Calculated properties

amorphous GeSe2 network, reaction Ge-Se + NH3 → Ge-NH2 + H-Se of one molecule with one Ge-Se bond, one site chosen for a low-lying TS, d(Ge–Se) = 2.4 Å, ∠Ge–Se–Ge = 79°, 4 Se on the attacked Ge, 2 Ge on the leaving Se
functional: r2SCAN+rVV10
remark: not checked against measurements; a learned potential made the glass
ΔE(free molecule + empty glass → pre-reaction complex): -0.53 eV